monoclinic hafnium oxide, Sn–Sn defect pair (Sn_{Hf}–Sn_{Hf}), charge +1, spin 1/2, about C1 symmetry, nucleus: O with 2 Sn at 2.05 to 2.10 Å and 1 Hf at 2.10 Å, 2.7 Å from the atom with the most spin / hybrid DFT (HSE06) / isotropic hyperfine parameter a for ¹⁷O -5.16 MHz / ¹⁷O dipolar hyperfine coupling T (A∥ = a_iso + 2T) -7.70 MHz / integrated spin magnetization in the atom's Voronoi volume 0.041 electrons / net s-electron spin within the atom's projector augmented-wave sphere 0.001 electrons / p contribution to the site's PAW-sphere spin magnetisation 0.038 electrons
baddeleyite (zirconia), Nb–vacancy defect pair (Nb_{Zr}–V_{O}), charge -2, spin 1/2, on the O site with 4 Zr at a mean 2.21 Å, about C1 symmetry, nucleus: O with 2 Zr at 2.02 to 2.04 Å and 1 Nb at 2.07 Å, 2.07 Å from the atom with the most spin / PBEsol on HSE06 geometries / isotropic hyperfine parameter a for ¹⁷O -1.62 MHz / ¹⁷O dipolar hyperfine coupling T (A∥ = a_iso + 2T) -4.81 MHz / integrated spin magnetization in the atom's Voronoi volume 0.046 electrons
corundum (alumina), F–Mg defect pair (F_{O}–Mg_{Al}), charge -1, spin 1/2, about C1 symmetry, nucleus: O with 4 Al at 1.86 to 1.99 Å, 1.9 Å from the atom with the most spin / PBEsol on HSE06 geometries (remark: this charge is never the stable one) / isotropic hyperfine parameter a for ¹⁷O -69.9 MHz / ¹⁷O dipolar hyperfine coupling T (A∥ = a_iso + 2T) -2.60 MHz / CQ(¹⁷O) 2.34 MHz / integrated spin magnetization in the atom's Voronoi volume 0.028 electrons
A-type lanthanum oxide, N–N defect pair (N_{O}–N_{O}), charge +3, spin 1/2, on the O site with 4 La at a mean 2.39 Å and the O site with 4 La at a mean 2.39 Å, about Ci symmetry, nucleus: O with 4 La at 2.38 to 2.46 Å, 2.87 Å from the atom with the most spin, mean of 2 alike / hybrid DFT (HSE06) / isotropic hyperfine parameter a for ¹⁷O -3.26 MHz / ¹⁷O dipolar hyperfine coupling T (A∥ = a_iso + 2T) -2.01 MHz / CQ(¹⁷O) -0.56 MHz / EFG asymmetry parameter η 0.67 / integrated spin magnetization in the atom's Voronoi volume 0.013 electrons / p contribution to the site's PAW-sphere spin magnetisation 0.009 electrons
alpha-quartz silica, Re substituting for Si, charge +1, spin 1, about C2 symmetry, nucleus: O with 1 Si at 1.66 Å and 1 Re at 1.82 Å, 1.82 Å from the atom with the most spin, mean of 2 alike / r²SCAN on HSE06 geometries (remark: in a test radical the isotropic part was over 25% off the all-electron value) / isotropic hyperfine parameter a for ¹⁷O -9.90 MHz / ¹⁷O dipolar hyperfine coupling T (A∥ = a_iso + 2T) 5.50 MHz
cubic yttrium oxide in Ia-3, Ge–Ge defect pair (Ge_{Y}–Ge_{Y}), charge +1, spin 1/2, on the Y site with 6 O at a mean 2.28 Å and the Y site with 6 O at a mean 2.28 Å, about C1 symmetry, nucleus: O with 3 Y at 2.17 to 2.23 Å, 2.59 Å from the atom with the most spin / r²SCAN on HSE06 geometries (remark: this charge is never the stable one; in a test radical the isotropic part was over 25% off the all-electron value) / isotropic hyperfine parameter a for ¹⁷O -43.6 MHz / ¹⁷O dipolar hyperfine coupling T (A∥ = a_iso + 2T) -9.88 MHz
MgO (magnesium oxide), S substituting for O, charge +3, spin 1/2, about C1 symmetry, nucleus: O with 1 S at 1.69 Å and 4 Mg at 2.08 to 2.30 Å, 1.69 Å from the atom with the most spin / hybrid DFT (HSE06) (remark: this charge is never the stable one) / isotropic hyperfine parameter a for ¹⁷O 1.06 MHz / ¹⁷O dipolar hyperfine coupling T (A∥ = a_iso + 2T) -5.41 MHz / CQ(¹⁷O) -13.6 MHz / EFG asymmetry parameter η 0.10 / integrated spin magnetization in the atom's Voronoi volume 0.015 electrons / p contribution to the site's PAW-sphere spin magnetisation 0.009 electrons
tetragonal strontium titanate, Os substituting for Ti, charge 0, spin 1, about C1 symmetry, nucleus: O with 1 Ti at 1.93 Å, 1 Os at 1.99 Å and 3 Sr at 2.67 to 2.81 Å, 1.99 Å from the atom with the most spin / PBEsol on HSE06 geometries (remark: some of the distortion may be the host's own) / isotropic hyperfine parameter a for ¹⁷O 0.01 MHz / ¹⁷O dipolar hyperfine coupling T (A∥ = a_iso + 2T) -3.65 MHz / CQ(¹⁷O) -3.54 MHz / integrated spin magnetization in the atom's Voronoi volume 0.064 electrons
rutile germanium dioxide in P4_2/mnm, As–vacancy defect pair (As_{Ge}–V_{Ge}), charge -2, spin 1/2, about C1 symmetry, nucleus: O with 2 Ge at 1.77 Å, 2.78 Å from the atom with the most spin / hybrid DFT (HSE06) / isotropic hyperfine parameter a for ¹⁷O -5.72 MHz / ¹⁷O dipolar hyperfine coupling T (A∥ = a_iso + 2T) -2.72 MHz / integrated spin magnetization in the atom's Voronoi volume 0.014 electrons / net s-electron spin within the atom's projector augmented-wave sphere 0.001 electrons / p contribution to the site's PAW-sphere spin magnetisation 0.012 electrons
ordered Hf0.5Zr0.5O2 in Pc, C–Ti defect pair (C_{O}–Ti_{Hf}), polar orthorhombic phase, Hf and Zr in alternate (001) planes, charge +1, spin 1/2, on the O site with 2 Hf and 1 Zr at a mean 2.11 Å, about C1 symmetry, nucleus: O with 1 C at 1.38 Å, 1 Ti at 1.98 Å and 1 Zr at 2.27 Å, 1.38 Å from the atom with the most spin / r²SCAN on HSE06 geometries (remark: this charge is never the stable one; in a test radical the isotropic part was over 25% off the all-electron value) / isotropic hyperfine parameter a for ¹⁷O -27.9 MHz / ¹⁷O dipolar hyperfine coupling T (A∥ = a_iso + 2T) -24.6 MHz
HfSiO4 (hafnium silicate) in I4_1/amd, La substituting for Hf, charge +1, spin 1, about C1 symmetry, nucleus: O with 1 Si at 1.65 Å and 2 Hf at 2.16 to 2.29 Å, 2.26 Å from the atom with the most spin / DD-PBE0 on HSE06 geometries (remark: the defect's images may have set the spin's place) / isotropic hyperfine parameter a for ¹⁷O -26.6 MHz / ¹⁷O dipolar hyperfine coupling T (A∥ = a_iso + 2T) -26.0 MHz / CQ(¹⁷O) 3.83 MHz / integrated spin magnetization in the atom's Voronoi volume 0.309 electrons